With r2SCAN+rVV10, we obtain for monoclinic K₂SiO₂(OH)₂·5H₂O (P2₁) a hole mass (along a) of 5.1 m_e and a hole mass (along b) of 20 m_e.

With r2SCAN+rVV10, we obtain for rhombohedral Rb₃Sc₃USe₈ (R3̄m) a hole mass (in the ab plane) of 0.79 m_e and a hole mass (along c) of 21 m_e.

Calculations on monoclinic CsBeUN₃ (P2₁/m) with r2SCAN meta-GGA yield a hole mass (along b) of 1.2 m_e, a hole mass (at 15° from the normal to the bc plane) of 1.5 m_e and a hole mass (at 15° from c) of 4.2 m_e.

Calculations on orthorhombic KAgPO₄ (Pna2₁) with r2SCAN meta-GGA yield a hole mass (along c) of 1.3 m_e, a hole mass (along b) of 24 m_e and a hole mass (along a) of 24 m_e.

With r2SCAN+rVV10, we obtain for tetragonal Rb₂TeI₄ (I4/mmm) a hole mass (in the ab plane) of 3.0 m_e.

Calculations on CoSc2IO8 (Cmmm) with r2SCAN meta-GGA yield a hole mass (along a) of 3.8 m_e, a hole mass (along c) of 13 m_e and a hole mass (along b) of 17 m_e.

With r2SCAN+U, we obtain for monoclinic YNMO (C2/m) a hole mass (along b) of 0.59 m_e, a hole mass (at 4° from c) of 0.63 m_e and a hole mass (at 4° from the normal to the bc plane) of 11 m_e.

Calculations on AgN2HO6 (C2/c) with r2SCAN+rVV10 yield a hole mass (at 21° from the normal to the ab plane) of 1.5 m_e, a hole mass (at 5° from [10−1]) of 6.7 m_e and a hole mass (along b) of 9.3 m_e.